TiRhGe [Ima2]; DFT-r2SCAN; ρ × λ (worst axis): 51.9 ×10⁻¹⁶ Ω m²; degree of spin polarization of the current: 17 %